Calculated properties

Formula; Space group; System; Functional; Remark; Isotropic ¹⁸³W hyperfine coupling a [MHz]
orthorhombic HfO2; #29; W substitutional on Hf (W_Hf), charge 0, spin 1, about C1 symmetry, nucleus: W with 7 O at 2.04 to 2.25 Å, part of the defect and with the most spin; PBEsol on HSE06 geometries; "transition-metal guests' couplings missed their lab check; much of the isotropic part may be the PAW potential's error; the PAW potential made test molecules' isotropic parts too large; the electron may be partly the host's own; the orbital term is left out, and may be large; the isotropic part lacks core polarization"; -115